{"formula": "adsorbed Al(CH3)2Cl → adsorbed Al(CH3)2 + adsorbed Cl on Al/Ni-terminated NiAl(110) bearing 1.2 iPr-amd ligands per nm²", "case": "1.64 nm² cell, iPr-amd: N,N'-diisopropylacetamidinate", "xc": "harmonic transition-state theory on RPBE//rev-vdW-DF2", "remark": "may be too fast, as any rise to the separated fragments isn't counted", "log10 γ (reaction probability per gas-phase collision with the surface, no blocking by the layer, 300 °C)": -18.6}
{"formula": "BH3* decomposition to BH2* and H* on the (111) face of iridium carrying 1.9 acetylacetonate groups per square nanometer", "case": "1.61 nm² cell, acac: acetylacetonate", "xc": "harmonic transition-state theory on r²SCAN+rVV10//rev-vdW-DF2", "remark": "the same calculation in rev-vdW-DF2 missed its lab check on clean surfaces' barriers; any barrier to entering the layer is left out; the saddle is mainly another motion than the bond's breaking; further bonds break past the saddle", "log10 γ (reaction probability per gas-phase collision with the surface, no blocking by the layer, 300 °C)": 0.0}
{"formula": "dissociation of adsorbed HCOOH to adsorbed HCO and OH on the Ru(0001) surface with CO preadsorbed at a coverage of 5.9 nm⁻²", "case": "1.02 nm² cell", "xc": "harmonic transition-state theory on RPBE//rev-vdW-DF2", "remark": "any barrier to entering the layer is left out", "log10 γ (reaction probability per gas-phase collision with the surface, no blocking by the layer, 300 °C)": -12.1}
{"formula": "N2H4* decomposition to 2 NH2* on the (211) surface of rhodium already carrying 1.7 cyclopentadienyl (Cp) groups per square nanometer", "case": "1.78 nm² cell", "xc": "harmonic transition-state theory on rev-vdW-DF2", "remark": "this method missed its lab check on clean surfaces' barriers; the search may have missed a lower arrangement of the layer; any barrier to entering the layer is left out", "log10 γ (reaction probability per gas-phase collision with the surface, no blocking by the layer, 300 °C)": 0.0}
{"formula": "reaction MoCp(CO)2(NO)* → Mo(cyclo[CCHCHCHCH])(CO)2(NO)* + H* on Mo(110) precovered with 9.1 CO per nm²", "case": "1.75 nm² cell", "xc": "harmonic transition-state theory on rev-vdW-DF2", "remark": "this method missed its lab check on clean surfaces' barriers; the barrier may be too high, as the path starts above the reactants' lowest state; the layer rearranges into a higher form than its reference, and a lower one may exist; any barrier to entering the layer is left out; may be too fast, as any rise to the separated fragments isn't counted", "log10 γ (reaction probability per gas-phase collision with the surface, no blocking by the layer, 300 °C)": 0.0}
{"formula": "the reaction SiHCl3* → SiCl3* + H* on Si-terminated tetragonal MoSi2(112) precovered with 8.1 Cl per nm²", "case": "1.24 nm² cell", "xc": "harmonic transition-state theory on rev-vdW-DF2", "remark": "this method missed its lab check on clean surfaces' barriers; the layer has a lower arrangement that the search missed; the surface itself rearranges; the layer rearranges into a higher form than its reference, and a lower one may exist; may include a further rebuilding of the surface; may be too fast, as any rise to the separated fragments isn't counted", "log10 γ (reaction probability per gas-phase collision with the surface, no blocking by the layer, 300 °C)": -20.7}